Simulation summary

compound, space group, method, remark, result
Au3NbSe4, P-43m, "r2SCAN, of the electrons alone, at long wavelengths", -, birefringence Δn 0.000; index of refraction 2.849
Ta2WOs, P4/mmm, "phonons alone in PBEsol, at 300 K", -, electron mean free path λ (300 K) 19.3 nm
Hg2AsI, Pmma, r2SCAN+D4, -, average volume per atom 33.1 Å3/atom
KRh2As2, I4/mmm, DFT-r2SCAN, -, integrated solar absorptance A_sol of an optically flat surface 60 %; Q_LSP (−ε′/ε″) at 633 nm 0.00; 633 nm reflectivity 35 %
InSiTe3, R-3, DD-r2SCANH with spin-orbit coupling, -, computed band-gap energy 1.07 eV
Rb2CaH4, I4/mmm, DFT-r2SCAN, -, heat of formation -0.43 eV atom⁻¹
SbOCl, C2/m, DFT-HSE06, -, computed band-gap energy 3.36 eV
Sc2Mo3O12, Ia-3d, DFT-r2SCAN, -, heat of formation -2.62 eV atom⁻¹
Na2Be(N3)N, P21/c, DFT-r2SCAN, without LO-TO splitting, ω_max(Γ) 2165 cm-1
KSrBi, P4/nmm, DFT-HSE06, -, computed band-gap energy 1.23 eV
Li2TlBO3, Pmmn, DFT-r2SCAN, -, heat of formation -2.00 eV atom⁻¹
Rb6OSe2, Fm-3m, HSE06+D3, -, heat of formation -1.19 eV atom⁻¹
AgPt2S3, P63mc, r2SCAN+rVV10, -, magnetic moment 0.00 μB/atom
Si2CN2H2, Cmc21, r2SCAN+D4, -, N EFG V_zz -4.36 10²¹ V/m²; asymmetry parameter of the electric field gradient at the nitrogen site 0.06; ¹⁴N NQR frequency ν_+ 1.649 MHz
CaRe2O8, P4/nnc, "HSE06, on the structure from r2SCAN, of the electrons alone, at long wavelengths", -, HSE06 refractive index 1.600; optical birefringence from the HSE06 hybrid functional 0.023
Rb2AuBi, Cmcm, "r2SCAN, of the electrons alone, at long wavelengths", -, birefringence Δn 0.746; index of refraction 2.717